RuPt2CuAl2 (P-4m2) | r2SCAN meta-GGA | ρ0λ along c: 37.32 10⁻¹⁶ Ω m²
Ba2SrZn2 (P-3m1) | r2SCAN meta-GGA | ρ0λ along c: 16.33 10⁻¹⁶ Ω m²
LaAuInGe2 (I-4m2), on the lattice of LaAuAgGe2 | r2SCAN meta-GGA | ρ0λ along c: 7.193 10⁻¹⁶ Ω m²
Cu5In (P-6m2) | DFT (PBEsol) | ρ0λ along c: 9.799 10⁻¹⁶ Ω m²
Au2ZnGa2 (P-3m1) | r2SCAN meta-GGA | ρ0λ along c: 12.52 10⁻¹⁶ Ω m²
BaAl3Si (I4mm), on the lattice of BaGa3Si | r2SCAN meta-GGA (remark: doubtful: two programs disagree under PBEsol) | ρ0λ along c: 52.13 10⁻¹⁶ Ω m²
ScZrTi2P2 (I4mm) | r2SCAN meta-GGA | ρ0λ along c: 30.08 10⁻¹⁶ Ω m²
Ta2WRu2 (I4mm), on the lattice of Ta2WMo2 | DFT (PBEsol) | ρ0λ along c: 9.616 10⁻¹⁶ Ω m²